compound & symmetry & system & method & remark & result \\
\hline
Pd(ads) on the MnP-type PdSi(100) surface (Si termination) & - & ideal bulk termination & r2SCAN + transition-state theory with r2SCAN vibrations & this method missed its lab check on pure metals' adatoms; its lowest form is Pd on Si's site plus Si adatom; a lower form of the defect may exist; may not be converged with the cell's size; another, rearranged cut of this plane is lower; this ideal face wouldn't be stable in equilibrium & log10 of the single-defect diffusivity in the [010] direction in cm² s⁻¹ at 300 °C -7.2; log10 of the surface mass-transport diffusivity δD (cm³/s) at 100 °C along [010], stoichiometric crystal -23.1; log10 of the surface mass-transport diffusivity δD (cm³/s) at 300 °C along [010], stoichiometric crystal -19.4; log10 of the surface mass-transport diffusivity δD (cm³/s) at 400 °C along [010], stoichiometric crystal -18.3 \\
MoSi₂ & I4/mmm, No. 139 & V_Mo–V_Si complex & RPBE + transition-state theory with r2SCAN vibrations & the same calculation in r2SCAN missed its lab check on diffusion in compounds; a lower path may exist; uses lower magnetic states in which it wasn't relaxed & log10(D_defect,c / cm² s⁻¹) at 300 °C -38.6 \\